1. Re at the coincidence interface of Ru(0001) with Ti-terminated TiN(111), substituting on the most open Ru site, one solute atom per 1.01 nm², matched at 16:13 surface cells, rotated by 13.9°, TiN strained by 0.3% and 0.3%: r2SCAN (remark: not checked against measurements; an idealized interface, with no sites tried inside the TiN) impurity segregation energy with respect to the substitutional position in bulk Ru (negative = attractive) 0.22 eV
2. S segregating to the (21-31) twin boundary of hexagonal close-packed Ru, 1 solute atom per 0.93 nm²: RPBE (remark: the same calculation in r2SCAN missed its lab check) E_seg at the most favorable segregation site, relative to a substitutional site in bulk Ru (negative if bound) -2.28 eV
3. Ti at the coincidence interface of Ru(0001) with N-terminated WC-type TaN(0001), one solute atom per 1.01 nm², matched at 16:13 surface cells, rotated by 13.9°, TaN strained by 2.2% and 2.2%: RPBE (remark: not checked against measurements; an idealized interface, with no sites tried inside the TaN) E_seg at the most favorable segregation site, relative to a substitutional site in bulk Ru (negative if bound) -2.09 eV